First-principles data

monoclinic Mg2CdI6 (C2/m); LDA; average volume per atom 33 Å3/atom
NaBiSe2 (R3m); r²SCAN; orientationally averaged effective hole mass (harmonic average) 0.762 mₑ
rhombohedral Cd4Zn3S5Te2 (R3m), +1% biaxial strain in the (0001) plane; HSE06; calculated Eg 0.6 eV
rhombohedral ordered Cd0.2Hg0.8Se0.2Te0.8 (R3m), +3% biaxial strain in the (11-20) plane; PBEsol; calculated Eg 0.0 eV
rhombohedral MoHf2S6 (R-3); HSE06; total magnetic moment per atom 0.2 μ_B/atom
monoclinic LuH2S2Cl (P21/m); PBEsol; static εr 8
cubic CdRh2Al (Fm-3m); HISS (remark: without LO-TO splitting); highest phonon wavenumber at q = 0 (without LO–TO splitting) 253 cm-1
GeSbTe3 (R3m); HSE06; calculated Eg 0.0 eV
tetragonal Ba3La (P4/mmm); PBEsol; bulk modulus B0 12 GPa
Co2Ni4Pt3 (C2/m); PBEsol+SOC; total magnetic moment per atom 0.8 μ_B/atom
tetragonal BaAu2Sn2 (I4/mmm); r²SCAN; lowest ω_opt(Γ) (< 0 if imaginary) 41.14 cm-1
cubic Mg2NiAu (Fm-3m); LDA (VWN); D(E) averaged from about 0.2 eV below to about 0.2 eV above EF 0.419 states/eV per atom; mean Fermi speed 8.203 10⁵ m/s